At the r2SCAN level, tetragonal Ca2Ga3GePt4 (No. 115) shows a size of the Ge NMR quadrupolar coupling CQ of 24.8 MHz and a highest pure quadrupole resonance frequency of germanium of 4.14 MHz.
According to r2SCAN, GdBiO4 (P21/c) has a size of the Bi NMR quadrupolar coupling CQ of 121 MHz and a highest pure quadrupole resonance frequency of bismuth of 19.8 MHz.
At the r2SCAN level, monoclinic AlCoSc3 (No. 12) shows a size of the Al NMR quadrupolar coupling CQ of 4.79 MHz and a highest pure quadrupole resonance frequency of aluminum of 1.35 MHz.
At the r2SCAN level, orthorhombic MgS4ScZr (No. 74) shows a size of the Sc NMR quadrupolar coupling CQ of 2.79 MHz, a highest pure quadrupole resonance frequency of scandium of 0.590 MHz, an EFG Vzz (Zr) of -2.14 ×10²¹ V/m², a (Vxx − Vyy)/Vzz at the Zr site of 0.47, a size of the Zr NMR quadrupolar coupling CQ of 9.12 MHz and a highest pure quadrupole resonance frequency of zirconium of 2.63 MHz.
According to r²SCAN+rVV10, tetragonal BaP2Sc2 (No. 139) has a size of the Sc NMR quadrupolar coupling CQ of 9.89 MHz, a highest pure quadrupole resonance frequency of scandium of 2.12 MHz, an EFG Vzz (P) of 1.31 ×10²¹ V/m² and a (Vxx − Vyy)/Vzz at the P site of 0.00.
According to r2SCAN, tetragonal Ca2Ge3PdPt4 (No. 115) has a size of the Pd NMR quadrupolar coupling CQ of 57.4 MHz and a highest pure quadrupole resonance frequency of palladium of 17.2 MHz.
According to r²SCAN+rVV10, BaSrRh2Ge2 (P4mm) has a size of the Sr NMR quadrupolar coupling CQ of 31.0 MHz, a highest pure quadrupole resonance frequency of strontium of 5.17 MHz, an EFG Vzz (Rh) of 1.26 ×10²¹ V/m² and a (Vxx − Vyy)/Vzz at the Rh site of 0.23.
According to r2SCAN, rhombohedral GePSc2 (No. 166) has a size of the Ge NMR quadrupolar coupling CQ of 76.2 MHz, a highest pure quadrupole resonance frequency of germanium of 12.7 MHz, an EFG Vzz (P) of -0.13 ×10²¹ V/m² and a (Vxx − Vyy)/Vzz at the P site of 0.00.
At the r2SCAN level, orthorhombic B2GeO8Sm2 (No. 60) shows a size of the B NMR quadrupolar coupling CQ of 0.601 MHz and a highest pure quadrupole resonance frequency of boron of 0.306 MHz.
According to r2SCAN, orthorhombic Ba2NO3Ta (No. 71) has a size of the Ta NMR quadrupolar coupling CQ of 2232 MHz, a highest pure quadrupole resonance frequency of tantalum of 445 MHz, an EFG Vzz (N) of -2.60 ×10²¹ V/m², a (Vxx − Vyy)/Vzz at the N site of 0.38, a size of the N NMR quadrupolar coupling CQ of 1.29 MHz and a highest pure quadrupole resonance frequency of nitrogen of 1.09 MHz.
At the r2SCAN level, monoclinic BaGePt4 (No. 12) shows a size of the Ge NMR quadrupolar coupling CQ of 38.1 MHz and a highest pure quadrupole resonance frequency of germanium of 5.94 MHz.
At the r²SCAN+rVV10 level, SrCa2P2 (P-3m1) shows a size of the Ca NMR quadrupolar coupling CQ of 1.59 MHz, a highest pure quadrupole resonance frequency of calcium of 0.341 MHz, an EFG Vzz (P) of 0.95 ×10²¹ V/m² and a (Vxx − Vyy)/Vzz at the P site of 0.00.
According to r2SCAN, monoclinic Cu2SY4 (No. 12) has a size of the S NMR quadrupolar coupling CQ of 1.36 MHz and a highest pure quadrupole resonance frequency of sulfur of 0.688 MHz.
According to r2SCAN, orthorhombic B2Fe5Zr (No. 71) has a size of the B NMR quadrupolar coupling CQ of 0.333 MHz and a highest pure quadrupole resonance frequency of boron of 0.184 MHz.
According to r2SCAN, tetragonal CsK2NbO4 (No. 121) has a size of the K NMR quadrupolar coupling CQ of 6.39 MHz, a highest pure quadrupole resonance frequency of potassium of 3.19 MHz, an EFG Vzz (Nb) of 1.67 ×10²¹ V/m², a (Vxx − Vyy)/Vzz at the Nb site of 0.00, a size of the Nb NMR quadrupolar coupling CQ of 12.9 MHz and a highest pure quadrupole resonance frequency of niobium of 2.15 MHz.
According to r2SCAN, tetragonal CuLa2Pt3Sb4 (No. 115) has a size of the Cu NMR quadrupolar coupling CQ of 9.79 MHz and a highest pure quadrupole resonance frequency of copper of 4.90 MHz.
At the r2SCAN level, tetragonal As4Ca2CuRh3 (No. 115) shows a size of the Cu NMR quadrupolar coupling CQ of 5.44 MHz and a highest pure quadrupole resonance frequency of copper of 2.72 MHz.
According to r²SCAN+U+rVV10, monoclinic Br6NiSr2 (No. 14) has a size of the Ni NMR quadrupolar coupling CQ of 11.1 MHz and a highest pure quadrupole resonance frequency of nickel of 6.37 MHz.
According to r2SCAN, tetragonal CuGaMg2S4 (No. 121) has a size of the Mg NMR quadrupolar coupling CQ of 1.85 MHz, a highest pure quadrupole resonance frequency of magnesium of 0.554 MHz, an EFG Vzz (Ga) of 0.67 ×10²¹ V/m², a (Vxx − Vyy)/Vzz at the Ga site of 0.00, a size of the Ga NMR quadrupolar coupling CQ of 2.78 MHz and a highest pure quadrupole resonance frequency of gallium of 1.39 MHz.
According to r²SCAN+rVV10, Mg2Ga2Se4S (P-3m1) has a size of the Ga NMR quadrupolar coupling CQ of 25.7 MHz, a highest pure quadrupole resonance frequency of gallium of 12.8 MHz, an EFG Vzz (S) of -2.04 ×10²¹ V/m², a (Vxx − Vyy)/Vzz at the S site of 0.00, a size of the S NMR quadrupolar coupling CQ of 3.43 MHz and a highest pure quadrupole resonance frequency of sulfur of 1.72 MHz.
According to r²SCAN+rVV10, C14H12ClNO3 (P-1) has a size of the Cl NMR quadrupolar coupling CQ of 68.4 MHz and a highest pure quadrupole resonance frequency of chlorine of 34.3 MHz.
According to r2SCAN, tetragonal CoGa2MnRh2Ti2 (No. 115) has a size of the Mn NMR quadrupolar coupling CQ of 1.85 MHz, a highest pure quadrupole resonance frequency of manganese of 0.554 MHz, an EFG Vzz (Co) of -0.12 ×10²¹ V/m², a (Vxx − Vyy)/Vzz at the Co site of 0.00, a size of the Co NMR quadrupolar coupling CQ of 1.20 MHz and a highest pure quadrupole resonance frequency of cobalt of 0.258 MHz.
At the r2SCAN level, Zr2AsN (P63/mmc) shows a size of the As NMR quadrupolar coupling CQ of 11.5 MHz, a highest pure quadrupole resonance frequency of arsenic of 5.77 MHz, an EFG Vzz (N) of -0.21 ×10²¹ V/m², a (Vxx − Vyy)/Vzz at the N site of 0.00, a size of the N NMR quadrupolar coupling CQ of 0.103 MHz and a highest pure quadrupole resonance frequency of nitrogen of 0.077 MHz.
According to r2SCAN, orthorhombic CaCuN (No. 63) has a size of the Cu NMR quadrupolar coupling CQ of 57.6 MHz, a highest pure quadrupole resonance frequency of copper of 28.8 MHz, an EFG Vzz (N) of -3.01 ×10²¹ V/m², a (Vxx − Vyy)/Vzz at the N site of 0.20, a size of the N NMR quadrupolar coupling CQ of 1.49 MHz and a highest pure quadrupole resonance frequency of nitrogen of 1.19 MHz.